1. RhCo2Ni2Al5 (P4/mmm), (110) surface, thickness t = 8.1 Å: DFT-PBEsol work function Φ 4.86 eV
2. Co3Si (Cmcm), (100) surface, 9.3 Å film: DFT-PBEsol work function Φ 4.87 eV
3. Zr2TiTe6, nanosheet: DFT-HSE06 (remark: doubtful) work function Φ 4.91 eV
4. Mg8Bi (I4/mmm), (100) surface, thickness t = 19.4 Å: DFT (LDA) work function Φ 3.57 eV
5. SrCuSn2, film, in (001) orientation,, ~9 Å thick, outermost Sn replaced by Al: DFT-PBEsol work function Φ 3.67 eV
6. CaAu2In (P63/mmc), (10-10) surface, thickness t = 8.1 Å: DFT-r2SCAN work function Φ 3.72 eV
7. BaMoSbO6 (P312), (11-20) surface, thickness t = 5.4 Å: DFT-r2SCAN work function Φ 5.28 eV
8. FeCo6Ga5 (Cmmm), (010) surface, thickness t = 18.1 Å: DFT-PBEsol work function Φ 4.86 eV
9. RhCo2Al4 (R-3m), (11-20) surface, thickness t = 10.2 Å: DFT-HSE06 work function Φ 4.72 eV
10. Zr3VS8 (R-3m), nanosheet, thickness 1 layer: DFT-PBEsol work function Φ 5.94 eV
11. ZrGe (Cmcm), (010) surface, thickness t = 5.0 Å: DFT-r2SCAN work function Φ 3.46 eV
12. Zr2TiN2 (C2/m), (010) surface, thickness t = 6.9 Å: WC work function Φ 2.84 eV
13. NbCo2Ga (Fm-3m), (110) surface, thickness t = 4.2 Å: DFT-HSE06 (remark: doubtful) work function Φ 4.47 eV
14. SrScPd2Al (I-4m2), (100) surface, thickness t = 4.3 Å: DFT-r2SCAN work function Φ 2.96 eV
15. Pd4AuCu, (110) film, about 12 Å thick, with Ag for the outermost Au: optPBE-vdW work function Φ 5.20 eV
16. Pt5Pd4 (Immm), (010) surface, thickness t = 8.3 Å: DFT-r2SCAN work function Φ 5.19 eV
17. MgSc3Ir2, film, in (110) orientation,, around 9 Å in thickness, indices relative to the ordered structure's axes: DFT-PBEsol work function Φ 3.74 eV
18. IrRh3 (I4/mmm), (100) surface, thickness t = 3.8 Å: DFT-PBEsol work function Φ 5.31 eV
19. PdAuSnSb (P3m1), (11-20) surface, thickness t = 6.3 Å: DFT-PBEsol work function Φ 4.58 eV
20. Sc4GaAlN2 (P-6m2), (11-20) surface, thickness t = 6.4 Å: HISS work function Φ 2.89 eV
21. Bi2Se2Te (Immm), (100) surface, 6.4 Å film: HSE12s (remark: doubtful) work function Φ 5.46 eV
22. Mg2Pd5Al (Pbam), (100) surface, thickness t = 10.8 Å: r2SCAN+SOC work function Φ 4.07 eV
23. Ag3In (Pmmn), (100) surface, thickness t = 9.4 Å: DFT-PBEsol work function Φ 4.53 eV
24. Pd5S2 (C2/c), (001) surface, thickness t = 13.4 Å: DFT-PBEsol work function Φ 5.04 eV